At the rev-vdW-DF2 level, ZrTi2N3 (P4/nmm) shows a density of states within about 0.4 eV of the Fermi level of 0.407 states/eV per atom.
According to r2SCAN meta-GGA, ordered MgZn<sub>0.5</sub>Cd<sub>0.5</sub>HfO<sub>4</sub> (#44) has a mean electron mass of 0.36 m_e.
At the r2SCAN meta-GGA level, Ti<sub>2</sub>Al<sub>2</sub>CN (#44) shows a density of states within about 0.2 eV of the Fermi level of 0.474 states/eV per atom, a Drude plasma energy (mean over directions) of 3.739 eV and a resistivity times mean free path, ρλ (mean over directions) of 14.34 10⁻¹⁶ Ω m².
At the MS1 level, GeSi2 (P-3m1) shows a calculated smallest direct gap of 1.857 eV.